First-principles data

According to DFT-r2SCAN, Fe2MnGa (F-43m, #216) has an elastic tensor component C11 of 183 GPa, an elastic tensor component C12 of 139 GPa and an elastic tensor component C44 of 118 GPa.
According to DFT-r2SCAN, Ta6FeRu5 (Immm, #71) has a calculated E_gap with SO coupling of 0.00 eV.
At the DFT-HSE06 level, KUO2(CO3) (P6_3/mmc, #194) shows a calculated band-gap energy of 3.27 eV.
According to DFT-r2SCAN, Sr4Pd3Au (Pmm2, #25) has a bare plasma frequency ωpl of 3.38 eV, a r.m.s. Fermi speed of 5.89 ×10⁵ m/s, an interconnect figure of merit ρλ of 26.7 ×10⁻¹⁶ Ω m², a minimum plasma energy ħω_p of 3.15 eV, a maximum Drude plasma frequency of 3.79 eV and a best-axis ρλ of 23.1 ×10⁻¹⁶ Ω m².
At the DFT-r2SCAN level, Ni3Rh2 (Immm, #71) shows an elastic tensor component C11 of 383 GPa, an elastic tensor component C12 of 173 GPa, an elastic tensor component C13 of 119 GPa, an elastic tensor component C22 of 309 GPa, an elastic tensor component C23 of 192 GPa and an elastic tensor component C33 of 401 GPa.
According to r²SCAN+rVV10, Eu(NH3)2(BH4)2 (Pbcn, #60) has a volume per atom of 8.8 Å³/atom.
At the r²SCAN+rVV10 level, Cs2RbIrBr6 (Fm-3m, #225) shows a calculated minimum direct band gap of 2.09 eV and a calculated E_gap with SO coupling of 1.85 eV.
At the DFT-r2SCAN level, YNi4Ga6 (P-6m2, #187) shows a shear modulus G of 49.3 GPa, a Young's modulus (Y) of 132 GPa, a Poisson's coefficient ν of 0.33, a D_calc of 7.74 g/cm³, a hydrostatic bulk modulus of 132 GPa and an AU of 0.17.
At the DFT-r2SCAN level, Hf3Mn2Ru (Cmmm, #65) shows a density of electronic states at εF of 0.52 per eV per atom.
According to DFT-r2SCAN, BaPd2SnAs (P4/nmm) has a minimum palladium–arsenic bond distance d_min of 2.60 Å, a minimum palladium–tin bond distance d_min of 2.75 Å and a minimum barium–palladium bond distance d_min of 3.39 Å.
At the r²SCAN+SOC level, Rb2HgPb (Cmcm, #63) shows a valence-band spin splitting Δv of 0.00 meV, a valence-band spin-splitting coefficient α of 0.00 eV Å, a spin splitting of the conduction band of 0.00 meV and a linear spin-splitting coefficient of the conduction band of 0.00 eV Å.
At the DFT-r2SCAN level, Ba2Bi2CuMgF14 (C2/c, #15) shows a net spin moment of 0.05 μB per atom.
According to DFT-r2SCAN, BaCaZn2 (P4/mmm) has an EFG tensor eigenvalue Vzz for Ba of -3.90 ×10²¹ V/m², a (Vxx − Vyy)/Vzz at the Ba site of 0.00, a magnitude of the Ba quadrupole coupling constant of 22.3 MHz, a highest ν_NQR(Ba) of 11.1 MHz, an EFG tensor eigenvalue Vzz for Ca of 2.15 ×10²¹ V/m² and a (Vxx − Vyy)/Vzz at the Ca site of 0.00.
At the DFT-HSE06 level, AgTeO4 (Cccm, #66) shows a calculated band-gap energy of 1.75 eV.
According to r²SCAN+rVV10, Cs2KInSb2 (Ibam) has an average net Bader charge per Cs atom of 0.70 e, an average net Bader charge per K atom of 0.72 e, an average net Bader charge per In atom of 0.40 e and an average net Bader charge per Sb atom of -1.26 e.
According to DFT-r2SCAN, CoPt6Ge (Fmmm, #69) has a minimum cobalt–platinum bond distance d_min of 2.65 Å, a minimum platinum–germanium bond distance d_min of 2.65 Å and a minimum Pt–Pt interatomic distance of 2.73 Å.